Calculated properties

Formula	Space group	Case	Functional	Calculated Eg (direct) [eV]
BIT	C2/m	+1.6% biaxial strain in the (001) plane	PBE0	4.556
CdZnO2	P3m1	-3% uniaxial strain along [0001]	r2SCAN meta-GGA	0.225